Computed values

We ran r²SCAN on r²SCAN+rVV10 geometries on a surface Si atom (bonded to 4 O, and to O of the adsorbate; 1.0 Å below the adsorbate-free surface's top heavy atom) beside intact adsorbed H2O on dried amorphous SiO2, with strained, exposed Si and 1.4 free OH per nm² (coverage 0.69 per nm²) (remark: one small patch, and a learned potential made the glass; the surface is metastable, as it has a lower form; at best metastable, as a reacted form is lower) and found that its Bader effective charge of silicon in the ground state is 3.23 e and its net Bader charge of the core-ionized silicon atom, core-hole charge included is 3.38 e.
We ran r²SCAN on r²SCAN+rVV10 geometries on a surface Si atom (bonded to 3 N, and to C of the adsorbate; 2.4 Å below the adsorbate-free surface's top heavy atom) beside reacted CO (inserted into a surface Si-N bond) on amorphous Si₃N₄ bearing 4.3 NH₂ groups and 4.3 NH groups per square nanometer (adsorbed at an areal density of 0.86/nm²) (remark: one small patch, and a learned potential made the glass; the surface is metastable, as it has a lower form; other products may be lower) and found that its Bader effective charge of silicon in the ground state is 3.01 e and its net Bader charge of the core-ionized silicon atom, core-hole charge included is 2.73 e.